Simulation summary

* Ca2MnNi2 (C2/m, no. 12): r2SCAN magnetization M 0.00 μ_B/atom
* KNaFeBr4 (P21): r2SCAN+U+rVV10 magnetization M 0.00 μ_B/atom
* Ba3VS5 (Pnma, no. 62): r2SCAN+rVV10 magnetization M 0.00 μ_B/atom
* Sc8PdAg2 (C2/m): r2SCAN magnetization M 0.00 μ_B/atom
* VPd6Cd (P4/mmm, no. 123): r2SCAN magnetization M 0.00 μ_B/atom
* Tl3NpSb3Se8 (R-3m, no. 166): r2SCAN+rVV10 magnetization M 0.00 μ_B/atom
* Mg2CoRhAs2 (Ibam, no. 72): r2SCAN magnetization M 0.00 μ_B/atom
* BaSrNbWO6 (F-43m, no. 216): r2SCAN+U magnetization M 0.00 μ_B/atom
* CaFe4Sn6 (I-42m): r2SCAN magnetization M 0.00 μ_B/atom
* Ag4HgCl7 (P-1): r2SCAN+rVV10 magnetization M 0.00 μ_B/atom
* Cu2PS4 (I-42m, no. 121): r2SCAN magnetization M 0.12 μ_B/atom
* Hf6MnP2 (P-62m, no. 189): r2SCAN magnetization M 0.00 μ_B/atom
* ordered Ba4.5Ca1.5La2Fe4O15 (P1, no. 1): r2SCAN+U magnetization M 0.37 μ_B/atom
* Zr3Co2Zn9 (Immm, no. 71): r2SCAN magnetization M 0.15 μ_B/atom
* SrNiUSe3 (Cmcm): r2SCAN magnetization M 0.33 μ_B/atom
* BiCrI6 (C2, no. 5): r2SCAN+U+rVV10 magnetization M 0.38 μ_B/atom
* Lu2Mn12P7 (P-6, no. 174): r2SCAN magnetization M 0.00 μ_B/atom
* K2Na2NpS4 (C2/m, no. 12): r2SCAN+rVV10 magnetization M 0.00 μ_B/atom
* LaCeBr5 (P21/m): r2SCAN+U magnetization M 0.29 μ_B/atom
* V3Ga4 (P4/nmm): r2SCAN magnetization M 0.01 μ_B/atom
* Ni5PdPt4 (P4/mmm, no. 123): r2SCAN magnetization M 0.63 μ_B/atom
* Fe6AlGe (Cmmm, no. 65): r2SCAN magnetization M 1.85 μ_B/atom
* CsMnTiOF5 (Imma): r2SCAN+U magnetization M 0.00 μ_B/atom
* Li2PaPuO6 (R-3, no. 148): r2SCAN magnetization M 0.30 μ_B/atom
* La3Ge2 (P4/mbm, no. 127): r2SCAN magnetization M 0.16 μ_B/atom
* Zn4Ni5Te3O18 (C2/c): r2SCAN+U magnetization M 0.00 μ_B/atom
* FeRh4Ir (Pmmm, no. 47): r2SCAN magnetization M 0.00 μ_B/atom
* V7Mo (R-3m, no. 166): r2SCAN magnetization M 0.00 μ_B/atom
* Ba3AgSi2O8 (C2/m, no. 12): r2SCAN magnetization M 0.00 μ_B/atom
* Ag5CrBr8 (Cmmm): r2SCAN+U+rVV10 magnetization M 0.21 μ_B/atom
* BiMgPtO6 (P42nm): r2SCAN magnetization M 0.00 μ_B/atom
* VCuZn6 (Amm2, no. 38): r2SCAN magnetization M 0.00 μ_B/atom